First-principles data

compound, symmetry, system, functional, remark, result, experiment
MnNiP, P-62m, "Cu substituting for Ni, 11.1% Cu", DFT (LDA), -, density of states N(E) averaged over approximately E_F ± 0.4 eV 0.700 states/eV per atom; total spin moment per cell 18.85 μ_B; highest spin magnetic moment among all atomic sites 2.193 μ_B, -
CdMg3O4, Amm2, -, DFT-PBEsol, -, static relative permittivity 6.7, -
cubic Fe2CoO4, Fd-3m, -, DFT-PBEsol, -, lattice parameter a 8.017 Å; mass density 6.050 g cm⁻³; mean distance to the closest neighbouring atom 1.896 Å; Co–neighbour distance averaged over the 4 closest atoms 1.885 Å, "a = 8.38 Å, density = 5.29 g/cm³ (spinel, X-ray density)"
rhombohedral MnCdS2, R3m, "(11-20) surface, slab thickness = 8.2 Å", DFT-HSE06, not the ground state, IP 5.86 eV, -
monoclinic Pt3IrSi4, Pm, -, DFT-r2SCAN, -, density of states N(E) averaged over approximately E_F ± 0.4 eV 0.212 states/eV per atom, -
monoclinic GeSi2N4, Pm, "V_N (q = 0) center (site 5 of 8), 28-atom cell, chemical potentials of the pure elements", DFT-PBE, -, defect formation enthalpy ΔH_f 5.24 eV, -
rhombohedral Li2Na2TeSe, R3m, "(11-20) surface, slab thickness = 11.8 Å", r2SCAN+D3(BJ), doubtful: it includes the strain energy of another functional's geometry, γ_surf 0.40 J/m2, -
monoclinic ordered RuCl1.5Br1.5, Pm, -, DFT-r2SCAN, doubtful, density of states N(E) averaged over approximately E_F ± 0.4 eV 0.547 states/eV per atom, -
orthorhombic Ta2O5, Cmmm, "N_O center (site 3 of 3), 20% N-doped", DFT-PBE, -, total spin moment per cell 1 μ_B, -
B4N3P, Cm, "Si substituting for B (next to 2 N), 1 in 16", MACE-MPA-0 (machine-learned potential), -, energy of substitution 2.45 eV, -
triclinic CuAl, P-1, "V_Al (q = 0) center (next to 3 Al and 8 Cu), supercell of 30 atoms, under aluminum-rich conditions", PET-OMat-S (machine-learned potential), -, defect formation enthalpy ΔH_f 1.48 eV, -
orthorhombic NbTiGe4, F222, -, DFT-PBE, -, density of states N(E) averaged over approximately E_F ± 0.2 eV 0.330 states/eV per atom, -
monoclinic Hf5CP2N2, Cm, -, DFT (LDA), doubtful: it includes the strain energy of another functional's geometry, ΔH_mix relative to Hf5CN4 (I4/m) and Hf5CP4 (I4/m) 204.7 meV per atom, -
orthorhombic Ge2Si, Imma, "Ge_Si (q = 0) center, supercell of 30 atoms, under germanium-rich conditions", DFT-PBEsol, -, defect formation enthalpy ΔH_f 0.02 eV, -
Al3PAs2, P3m1, "neutral As vacancy (site 2 of 2), 54-atom cell", revPBE+D3, "doubtful: the moment doesn't fit the electron count, so bands are partly filled on this k-mesh", total spin moment per cell 0.749 μ_B; highest spin magnetic moment among all atomic sites 0.048 μ_B, -
tetragonal ZrHfGe2O8, I-4m2, -, revPBE, -, computed band-gap energy 4.44 eV, -